Calculated properties

[r²SCAN+U] Rb2MnP4O12 [P21/c]: ⟨q_Bader⟩(Rb) = 0.91 e, ⟨q_Bader⟩(Mn) = 1.64 e, ⟨q_Bader⟩(P) = 3.87 e, ⟨q_Bader⟩(O) = -1.58 e
[r²SCAN+rVV10] Fr5NaI6 [C2/m, no. 12]: ⟨q_Bader⟩(Fr) = 0.81 e, ⟨q_Bader⟩(Na) = 0.89 e, ⟨q_Bader⟩(I) = -0.83 e
[r²SCAN+rVV10] Bi [Pmmn, no. 59]: ⟨q_Bader⟩(Bi) = 0.00 e
[r2SCAN meta-GGA] Cs4Au3Tl [Pmm2, no. 25]: ⟨q_Bader⟩(Cs) = 0.70 e, ⟨q_Bader⟩(Au) = -0.82 e, ⟨q_Bader⟩(Tl) = -0.33 e
[r2SCAN meta-GGA] CaPd2Zn3 [Cmcm]: ⟨q_Bader⟩(Ca) = 1.43 e, ⟨q_Bader⟩(Pd) = -0.82 e, ⟨q_Bader⟩(Zn) = 0.07 e
[r2SCAN meta-GGA] Ti5FeSb2 [I4/mcm]: ⟨q_Bader⟩(Ti) = 1.02 e, ⟨q_Bader⟩(Fe) = -1.63 e, ⟨q_Bader⟩(Sb) = -1.73 e
[r2SCAN meta-GGA] VCrRh [P4/nmm, no. 129]: ⟨q_Bader⟩(V) = 0.88 e, ⟨q_Bader⟩(Cr) = -0.10 e, ⟨q_Bader⟩(Rh) = -0.78 e
[r2SCAN meta-GGA] YScGeO5 [C2/c, no. 15]: ⟨q_Bader⟩(Y) = 2.29 e, ⟨q_Bader⟩(Sc) = 2.13 e, ⟨q_Bader⟩(Ge) = 2.43 e, ⟨q_Bader⟩(O) = -1.37 e
[r2SCAN meta-GGA] Ba3Ag2Zn [P4/mmm, no. 123]: ⟨q_Bader⟩(Ba) = 1.11 e, ⟨q_Bader⟩(Ag) = -1.11 e, ⟨q_Bader⟩(Zn) = -1.10 e
[r2SCAN meta-GGA] Sc5Pd2As [I4/mcm, no. 140]: ⟨q_Bader⟩(Sc) = 1.36 e, ⟨q_Bader⟩(Pd) = -2.16 e, ⟨q_Bader⟩(As) = -2.22 e
[r2SCAN meta-GGA] SrMnRhGe2 [I-4m2, no. 119]: ⟨q_Bader⟩(Sr) = 1.38 e, ⟨q_Bader⟩(Mn) = 0.58 e, ⟨q_Bader⟩(Rh) = -0.76 e, ⟨q_Bader⟩(Ge) = -0.59 e
[r²SCAN+rVV10] CsDyS2 [P6_3/mmc, no. 194]: ⟨q_Bader⟩(Cs) = 0.78 e, ⟨q_Bader⟩(Dy) = 1.97 e, ⟨q_Bader⟩(S) = -1.38 e
[r2SCAN meta-GGA] YbPdAs [P-62m, no. 189]: ⟨q_Bader⟩(Yb) = 1.50 e, ⟨q_Bader⟩(Pd) = -0.50 e, ⟨q_Bader⟩(As) = -1.00 e
[r2SCAN meta-GGA] CaIr4In2Ge4 [I-42m, no. 121]: ⟨q_Bader⟩(Ca) = 1.46 e, ⟨q_Bader⟩(Ir) = -1.05 e, ⟨q_Bader⟩(In) = 0.68 e, ⟨q_Bader⟩(Ge) = 0.34 e
[r2SCAN meta-GGA] Na2MnInSe4 [P2/m, no. 10]: ⟨q_Bader⟩(Na) = 0.85 e, ⟨q_Bader⟩(Mn) = 1.23 e, ⟨q_Bader⟩(In) = 1.28 e, ⟨q_Bader⟩(Se) = -1.05 e
[r²SCAN+rVV10] Ag2IF [Cmce, no. 64]: ⟨q_Bader⟩(Ag) = 0.53 e, ⟨q_Bader⟩(I) = -0.29 e, ⟨q_Bader⟩(F) = -0.76 e
[r2SCAN meta-GGA] Zn2Ga5Sn [Immm, no. 71]: ⟨q_Bader⟩(Zn) = -0.09 e, ⟨q_Bader⟩(Ga) = 0.00 e, ⟨q_Bader⟩(Sn) = 0.18 e
[r2SCAN meta-GGA] Ag6ZnGa2 [C2/m, no. 12]: ⟨q_Bader⟩(Ag) = -0.13 e, ⟨q_Bader⟩(Zn) = 0.33 e, ⟨q_Bader⟩(Ga) = 0.23 e
[r2SCAN meta-GGA] ScZrAu2Ga2 [P-6m2, no. 187]: ⟨q_Bader⟩(Sc) = 1.58 e, ⟨q_Bader⟩(Zr) = 1.69 e, ⟨q_Bader⟩(Au) = -1.46 e, ⟨q_Bader⟩(Ga) = -0.17 e
[r²SCAN+rVV10] TlAg2BiI6 [R3]: ⟨q_Bader⟩(Tl) = 0.60 e, ⟨q_Bader⟩(Ag) = 0.40 e, ⟨q_Bader⟩(Bi) = 1.19 e, ⟨q_Bader⟩(I) = -0.43 e
[r2SCAN meta-GGA] Hf5Ge3N [P6_3/mcm, no. 193]: ⟨q_Bader⟩(Hf) = 1.43 e, ⟨q_Bader⟩(Ge) = -1.76 e, ⟨q_Bader⟩(N) = -1.86 e
[r2SCAN meta-GGA] Ti2TaW2Mo4 [C2/m, no. 12]: ⟨q_Bader⟩(Ti) = 1.18 e, ⟨q_Bader⟩(Ta) = 0.57 e, ⟨q_Bader⟩(W) = -0.59 e, ⟨q_Bader⟩(Mo) = -0.44 e
[r2SCAN meta-GGA] PrCu2Si2 [I4/mmm, no. 139]: ⟨q_Bader⟩(Pr) = 1.53 e, ⟨q_Bader⟩(Cu) = -0.29 e, ⟨q_Bader⟩(Si) = -0.47 e
[r2SCAN meta-GGA] Zn3FeCr8S16 [R3m, no. 160]: ⟨q_Bader⟩(Zn) = 0.98 e, ⟨q_Bader⟩(Fe) = 1.11 e, ⟨q_Bader⟩(Cr) = 1.43 e, ⟨q_Bader⟩(S) = -0.97 e